{"formula": "the reaction HCl* → Cl* + H* on Ru(0001) precovered with 6.9 Cl per nm²", "case": "1.02 nm² cell", "xc": "harmonic transition-state theory on rev-vdW-DF2", "remark": "this method missed its lab check on clean surfaces' barriers; an adsorbed state may be short-lived; the saddle is mainly another motion than the bond's breaking", "log10 of the forward rate coefficient in s⁻¹ at 200 °C": 10.3, "log10 of the forward rate coefficient in s⁻¹ at 300 °C": 10.7, "log10 of the forward rate coefficient in s⁻¹ at 400 °C": 11.0}
{"formula": "dissociation of adsorbed RuH2 into adsorbed RuH and H on the Al/Ru-terminated RuAl(110) surface", "xc": "harmonic transition-state theory on rev-vdW-DF2", "remark": "this method missed its lab check on barriers", "log10 of the forward rate coefficient in s⁻¹ at 200 °C": 10.3, "log10 of the forward rate coefficient in s⁻¹ at 300 °C": 10.8, "log10 of the forward rate coefficient in s⁻¹ at 400 °C": 11.1, "common logarithm of the rate constant of the back reaction in s⁻¹ per site, at 300 °C and unit coverages": 9.1}
{"formula": "surface reaction SiH3CH3(ads) → SiH2CH3(ads) + H(ads) on Ni/Si-terminated NiSi(111) initially covered with CH2CHCH2 at 1.7 per nm²", "case": "surface cell area 1.16 nm²", "xc": "harmonic transition-state theory on r2SCAN+rVV10//rev-vdW-DF2", "remark": "the same calculation in rev-vdW-DF2 missed its lab check on clean surfaces' barriers", "log10 of the forward rate coefficient in s⁻¹ at 200 °C": 12.6, "log10 of the forward rate coefficient in s⁻¹ at 300 °C": 12.4, "log10 of the forward rate coefficient in s⁻¹ at 400 °C": 12.3, "common logarithm of the rate constant of the back reaction in s⁻¹ per site, at 300 °C and unit coverages": 1.8, "base-10 logarithm of the reaction probability per incident gas molecule at 300 °C, if not blocked by the layer": -0.1}
{"formula": "SiH2I2* → SiH2I* + I* on Si-terminated C54-TiSi2(111) with 15.4 F/nm² preadsorbed", "case": "surface cell area 1.36 nm²", "xc": "harmonic transition-state theory on r2SCAN+rVV10//rev-vdW-DF2", "remark": "the same calculation in rev-vdW-DF2 missed its lab check on clean surfaces' barriers; the surface itself rearranges; the layer rearranges into a lower form than its reference; the layer has a lower arrangement that the search missed; counts from the reactant's rearranged layer; the top may be too high, as its layer is in a higher form than the reactant's; may include a further rebuilding of the surface", "log10 of the forward rate coefficient in s⁻¹ at 200 °C": -16.3, "log10 of the forward rate coefficient in s⁻¹ at 300 °C": -11.4, "log10 of the forward rate coefficient in s⁻¹ at 400 °C": -7.9}
{"formula": "reaction Al(Me-amd)I* → Al(Me-amd)* + I* on Al/Cu-terminated θ-CuAl2(101)", "case": "Me-amd: N,N'-dimethylacetamidinate", "xc": "harmonic transition-state theory on optB88-vdW//rev-vdW-DF2", "remark": "the same calculation in rev-vdW-DF2 missed its lab check on barriers", "log10 of the forward rate coefficient in s⁻¹ at 200 °C": 11.2, "log10 of the forward rate coefficient in s⁻¹ at 300 °C": 11.7, "log10 of the forward rate coefficient in s⁻¹ at 400 °C": 12.1, "common logarithm of the rate constant of the back reaction in s⁻¹ per site, at 300 °C and unit coverages": 12.4}
{"formula": "the reaction CH3NCH2* → CH3NCH* + H* on Co/Si-terminated CoSi2(110)", "xc": "harmonic transition-state theory on optB88-vdW//rev-vdW-DF2", "remark": "the same calculation in rev-vdW-DF2 missed its lab check on barriers", "log10 of the forward rate coefficient in s⁻¹ at 200 °C": 7.6, "log10 of the forward rate coefficient in s⁻¹ at 300 °C": 8.6, "log10 of the forward rate coefficient in s⁻¹ at 400 °C": 9.2, "common logarithm of the rate constant of the back reaction in s⁻¹ per site, at 300 °C and unit coverages": 9.2, "reactive sticking coefficient at 300 °C (log10)": 0.0}
{"formula": "(CH3)2NNH2* → N(CH3)2* + NH2* on CO-precovered Mo(110) (10.7 CO/nm²)", "case": "surface cell area 1.12 nm²", "xc": "harmonic transition-state theory on RPBE//rev-vdW-DF2", "remark": "may be too fast, as any rise to the separated fragments isn't counted; the reactant is unbound in this method, so this means little", "log10 of the forward rate coefficient in s⁻¹ at 200 °C": 4.1, "log10 of the forward rate coefficient in s⁻¹ at 300 °C": 5.8, "log10 of the forward rate coefficient in s⁻¹ at 400 °C": 7.0}
{"formula": "reaction Ir(MeCp)(chd)* → Ir(cyclo[C(CH2)CHCHCHCH])(chd)* + H* on Ir(211) precovered with 7.7 CO per nm²", "case": "1.82 nm² cell, chd: 1,3-cyclohexadiene", "xc": "harmonic transition-state theory on r2SCAN+rVV10//rev-vdW-DF2", "remark": "the same calculation in rev-vdW-DF2 missed its lab check on clean surfaces' barriers; an adsorbate's ring lies on the surface, and has nearly left its metal; may be too fast, as any rise to the separated fragments isn't counted", "log10 of the forward rate coefficient in s⁻¹ at 200 °C": 9.1, "log10 of the forward rate coefficient in s⁻¹ at 300 °C": 9.7, "log10 of the forward rate coefficient in s⁻¹ at 400 °C": 10.1}
{"formula": "elementary step Al(N(CH3)2)3* → Al(N(CH3)2)2* + N(CH3)2* on a PF3-precovered (3.7 nm⁻²) Al/Ni-terminated NiAl(110) slab", "case": "surface cell area 1.64 nm²", "xc": "harmonic transition-state theory on rev-vdW-DF2", "remark": "this method missed its lab check on clean surfaces' barriers; the layer rearranges into a higher form than its reference, and a lower one may exist; may be too fast, as any rise to the separated fragments isn't counted", "log10 of the forward rate coefficient in s⁻¹ at 200 °C": 3.9, "log10 of the forward rate coefficient in s⁻¹ at 300 °C": 5.5, "log10 of the forward rate coefficient in s⁻¹ at 400 °C": 6.6}
{"formula": "the reaction Sc(Me-amd)3* → Sc(Me-amd)2* + Me-amd* on Al/Sc-terminated Al3Sc(111) precovered with 3.4 C2H5 per nm²", "case": "2.03 nm² cell, Me-amd: N,N'-dimethylacetamidinate", "xc": "harmonic transition-state theory on r2SCAN+rVV10//rev-vdW-DF2", "remark": "the same calculation in rev-vdW-DF2 missed its lab check on clean surfaces' barriers; the saddle has no imaginary mode on a rigid slab; may be too fast, as any rise to the separated fragments isn't counted", "log10 of the forward rate coefficient in s⁻¹ at 200 °C": 5.7, "log10 of the forward rate coefficient in s⁻¹ at 300 °C": 6.7, "log10 of the forward rate coefficient in s⁻¹ at 400 °C": 7.3, "base-10 logarithm of the reaction probability per incident gas molecule at 300 °C, if not blocked by the layer": -4.8}
{"formula": "reaction Al(C2H5)2(Cp)* → Al(C2H5)(Cp)* + C2H5* on Al-terminated Ni2Al3(10-11)", "xc": "harmonic transition-state theory on optB88-vdW//rev-vdW-DF2", "remark": "the same calculation in rev-vdW-DF2 missed its lab check on barriers; an adsorbate's ring lies on the surface, and has nearly left its metal; no saddle was found on the path", "log10 of the forward rate coefficient in s⁻¹ at 200 °C": 9.5, "log10 of the forward rate coefficient in s⁻¹ at 300 °C": 10.1, "log10 of the forward rate coefficient in s⁻¹ at 400 °C": 10.4, "common logarithm of the rate constant of the back reaction in s⁻¹ per site, at 300 °C and unit coverages": 5.9}
{"formula": "the reaction HfCp(NH)Cl3* → HfCpCl3* + NH* on Hf/N-terminated HfN(100)", "xc": "harmonic transition-state theory on RPBE//rev-vdW-DF2", "log10 of the forward rate coefficient in s⁻¹ at 200 °C": -11.6, "log10 of the forward rate coefficient in s⁻¹ at 300 °C": -7.4, "log10 of the forward rate coefficient in s⁻¹ at 400 °C": -4.5, "common logarithm of the rate constant of the back reaction in s⁻¹ per site, at 300 °C and unit coverages": 6.8}
{"formula": "reaction RhCp(CO)2* → Rh(CO)2* + (Cp)* on Rh(111) precovered with 5.7 CO per nm²", "case": "surface cell area 1.57 nm²", "xc": "harmonic transition-state theory on rev-vdW-DF2", "remark": "this method missed its lab check on clean surfaces' barriers; DFT didn't follow the whole path; may be too fast, as any rise to the separated fragments isn't counted", "log10 of the forward rate coefficient in s⁻¹ at 200 °C": 6.0, "log10 of the forward rate coefficient in s⁻¹ at 300 °C": 7.2, "log10 of the forward rate coefficient in s⁻¹ at 400 °C": 8.1, "base-10 logarithm of the reaction probability per incident gas molecule at 300 °C, if not blocked by the layer": 0.0}
{"formula": "the reaction Cu(hfac)(cod)* + H* → Cu(cod)* + Hhfac* on Al/Cu-terminated η2-CuAl(001) (axes b < c < a)", "case": "Hhfac: hexafluoroacetylacetone (enol), cod: 1,5-cyclooctadiene, hfac: hexafluoroacetylacetonate", "xc": "harmonic transition-state theory on r2SCAN+rVV10//rev-vdW-DF2", "remark": "the same calculation in rev-vdW-DF2 missed its lab check on barriers; an adsorbed state has a lower form, perhaps behind a barrier; a lower path, on which other bonds change too, may exist; the path's real top is probably higher; probably too high; only an estimate, as no saddle converged", "log10 of the site-normalized forward rate constant in s⁻¹ at unit coverages, 200 °C": -0.6, "log10 of the site-normalized forward rate constant in s⁻¹ at unit coverages, 300 °C": 2.0, "log10 of the site-normalized forward rate constant in s⁻¹ at unit coverages, 400 °C": 3.8}
{"formula": "surface reaction AlH(CH3)2(ads) → Al(CH3)2(ads) + H(ads) on Al/Co-terminated CoAl(110) initially covered with CH2CHCH2 at 3.3 per nm²", "case": "surface cell area 0.91 nm²", "xc": "harmonic transition-state theory on RPBE//rev-vdW-DF2", "log10 of the forward rate coefficient in s⁻¹ at 200 °C": 11.4, "log10 of the forward rate coefficient in s⁻¹ at 300 °C": 11.7, "log10 of the forward rate coefficient in s⁻¹ at 400 °C": 11.9, "common logarithm of the rate constant of the back reaction in s⁻¹ per site, at 300 °C and unit coverages": 7.8, "base-10 logarithm of the reaction probability per incident gas molecule at 300 °C, if not blocked by the layer": 0.0}
{"formula": "surface reaction TiF4* + H* ⟶ TiF3* + HF* over Al-terminated Al3Ti(110) with 17.1 nm⁻² of preadsorbed H", "case": "surface cell area 1.4 nm²", "xc": "harmonic transition-state theory on rev-vdW-DF2", "remark": "this method missed its lab check on clean surfaces' barriers; the layer rearranges into a higher form than its reference, and a lower one may exist; the search may have missed a lower arrangement of the layer; the barrier may be too low, as DFT didn't follow the whole path; a lower path may have been missed; a lower minimum lies just before the saddle; only an estimate, as no saddle converged; may be too fast, as any rise to the separated fragments isn't counted", "log10 of the site-normalized forward rate constant in s⁻¹ at unit coverages, 200 °C": -6.8, "log10 of the site-normalized forward rate constant in s⁻¹ at unit coverages, 300 °C": -3.4, "log10 of the site-normalized forward rate constant in s⁻¹ at unit coverages, 400 °C": -1.0}
{"formula": "surface reaction Si2Cl6* → SiCl2SiCl3* + Cl* on silicon-terminated NbSi2(10-12) precovered with 3.3 N(CH3)2/nm²", "case": "surface cell area 1.53 nm²", "xc": "harmonic transition-state theory on optB88-vdW//rev-vdW-DF2", "remark": "the same calculation in rev-vdW-DF2 missed its lab check on clean surfaces' barriers; an adsorbed state may be short-lived; the layer rearranges into a higher form than its reference, and a lower one may exist; the search may have missed a lower arrangement of the layer; getting through the layer probably has a higher barrier; may be too fast, as any rise to the separated fragments isn't counted", "log10 of the forward rate coefficient in s⁻¹ at 200 °C": 11.1, "log10 of the forward rate coefficient in s⁻¹ at 300 °C": 11.3, "log10 of the forward rate coefficient in s⁻¹ at 400 °C": 11.4}
{"formula": "SiH3Cl* → SiH2Cl* + H* over Ni-terminated δ-Ni2Si(100) (axes b < a < c) in the presence of 5.7 Cl per nm²", "case": "surface cell area 1.05 nm²", "xc": "harmonic transition-state theory on r2SCAN+rVV10//rev-vdW-DF2", "remark": "the same calculation in rev-vdW-DF2 missed its lab check on clean surfaces' barriers; the layer rearranges into a higher form than its reference, and a lower one may exist; the barrier may be too high, as the path starts above the reactants' lowest state", "log10 of the forward rate coefficient in s⁻¹ at 200 °C": 9.0, "log10 of the forward rate coefficient in s⁻¹ at 300 °C": 9.7, "log10 of the forward rate coefficient in s⁻¹ at 400 °C": 10.2}
{"formula": "reaction C6H6* → cyclo[CCHCHCHCHCH]* + H* on Si-terminated tetragonal WSi2(112) precovered with 14.5 Si per nm²", "case": "surface cell area 1.24 nm²", "xc": "harmonic transition-state theory on RPBE//rev-vdW-DF2", "remark": "the layer rearranges into a lower form than its reference; an adsorbed state may be short-lived; the search may have missed a lower arrangement of the layer; the reactant is unbound in this method, so this means little", "log10 of the forward rate coefficient in s⁻¹ at 200 °C": 6.1, "log10 of the forward rate coefficient in s⁻¹ at 300 °C": 7.4, "log10 of the forward rate coefficient in s⁻¹ at 400 °C": 8.3}